Task: estimate the PBEsol at r2SCAN's lattice result for the Sn(Zn)–Si(Zn) complex in wurtzite zinc oxide (defect charge +2, Cs point symmetry).
Answer: mean separation of the defect's silicon atom from 4 neighbouring oxygen atoms 1.668 angstrom

Q: What does CCSD(T)//ωB97X-D3(BJ) give for the gas-phase dissociative ionization e⁻ + SiEt3Cl → SiEt2Cl + C2H5⁺ + 2 e⁻ (remark: not checked against measurements)?
A: The 0 K thermochemical limit for the reaction is 11.91 eV.

Task: estimate the r2SCAN result for diffusion of the Co vacancy along the Σ11 (113)[1-10] symmetric tilt grain boundary in fluorite CoSi2 (remark: not checked against measurements; may depend on the cell's width).
Answer: migration barrier E_m, [33-2] direction 3.45 eV, migration barrier along the easiest direction, referenced to bulk -0.57 eV and migration barrier in the easiest direction minus the bulk's, plus the segregation energy -2.31 eV

Q: What does PW6B95-D3(BJ)//ωB97X-D3(BJ) give for the homogeneous gas-phase protolytic reaction between RuHF4 and H2 producing RuH2F3 and HF (remark: the same calculation in ωB97M-V missed its lab check on transition metals' reaction enthalpies; a species has a lower, rearranged form; a species is a high-lying doublet, not what would really form)?
A: The heat of reaction ΔH at 298 K is 82.0 kJ/mol.

Q: What does rev-vdW-DF2//r2SCAN+rVV10 give for the reaction Sc* + 3 F* + 2 CH3COOH(g) → Sc vacancy + ScF(CH3COO)2(g) + 2 HF(g) at a top Sc atom (originally bonded to 5 F) on ScF3(100) at its fivefold site (1.62 nm² cell) (remark: r2SCAN+rVV10 missed its lab check on which materials etch; includes a rearrangement of the surface; the vacancy's form may be peculiar to r2SCAN+rVV10)?
A: The overall reaction energy per removed atom is 4.56 eV.

Q: What does DD-PBE0 on HSE06 geometries give for the Y(Al)–Ti(Al) complex in wurtzite aluminum nitride (space group P63mc) (q = -1, S = 1, approx. Cs point group)?
A: The total spin-up minus spin-down population of the Al atoms is 0.18 electrons, the total spin-up minus spin-down population of the N atoms is 0.26 electrons, the total spin-up minus spin-down population of the Ti atoms is 1.50 electrons and the total spin-up minus spin-down population of the Y atoms is 0.06 electrons.

Q: What does optB86b-vdW on r2SCAN geometries give for the Pd(N) defect in HfN (hafnium nitride) (space group Fm-3m) (remark: not checked against measurements)?
A: The defect formation energy of dissolved Pd, chemical potentials set by bulk Pd and N2 is 6.45 eV.

Task: estimate the DD-r2SCAN result for a vacancy of O next to interstitial H in HfZrO4 (space group Pc) (on the O site with 2 Hf + 1 Zr neighbours at a mean 2.11 Å, net spin 0 μB at charge +3 and 1 μB at charge +2) (remark: one charge is never the lowest (negative U); the pair isn't bound at some charges; the host also self-traps holes; such values missed their lab check).
Answer: full width at half maximum of the emission band at 0 K for hole capture at charge +2 0.50 eV